First-principles data

* CsTaV2O8 in P21/m: r2SCAN calculated least direct gap 3.16 eV, calculated band gap with spin-orbit coupling 3.12 eV